Crystal & Space group & System & Method & Remark & CBM effective mass [m₀] & expt. \\
\hline
trigonal ScYCs$_2$S$_4$ & P$\bar{3}$m1 & - & PBEsol & - & 0.53 & - \\
monoclinic Pb$_4$CdSe$_3$Te$_2$ & Cm & - & LDA & - & 0.15 & - \\
monoclinic C$_{13}$H$_{10}$N$_4$Se$_5$ & C2 & - & r2SCAN+D3(BJ)-ATM & doubtful & 2.79 & - \\
orthorhombic MoMg$_3$N$_4$ & Pmn2$_1$ & under biaxial strain of -0.75% in the (010) plane & PBEsol & doubtful & 2.09 & - \\
SiGe5N8 & Pm & +1.8% shear strain between [001] and [010] & mBJ & - & 0.33 & - \\
NaAgI6 & P-1 & +0.75% biaxial strain in the (001) plane & PBEsol & - & 0.80 & - \\
Ga2SiGeO6 & P31m & at 6 GPa & mBEEF & - & 0.35 & - \\
orthorhombic AgMg$_2$Cl$_5$ & Cmcm & - & r2SCAN+D3(BJ) & - & 0.49 & - \\
triclinic C$_7$H$_7$IN$_2$S & P$\bar{1}$ & pressure: 2 GPa & HSEsol & - & 2.38 & - \\
tetragonal Ca$_3$PClBr$_2$ & P4/mmm & - & PBEsol & - & 0.39 & - \\
hexagonal SrHOCl & P6$_3$mc & under biaxial strain of +0.75% in the (11$\bar{2}$0) plane & mBJ & - & 0.51 & - \\
tetragonal Zr$_2$CaSrO$_6$ & P4/mmm & - & r²SCAN & - & 0.52 & - \\
orthorhombic KCO$_2$H & Cmcm & (100) plane strained biaxially by +2%, remaining dimensions unchanged & AM05 & - & 2.14 & - \\
RaSnCl6 & R-3 & - & MS1 & - & 0.66 & - \\
hcp Ar & P63/mmc & at 1 GPa & HISS & - & 0.55 & Ar (solid, Fm-3m) at ambient pressure: electron mass = 0.45 m_e (from Wannier series of CH3I impurity, impurity exciton spectra) \\
monoclinic LiH$_4$PCO$_3$ & P2$_1$/c & -2.4% [010] uniaxial strain & r2SCAN+D3(BJ) & - & 0.60 & - \\